Within r²SCAN, RuIrO4 (I41md) is found to have a size of the Ir NMR quadrupolar coupling C_Q of 381 MHz and a max. NQR freq. (Ir) of 204 MHz.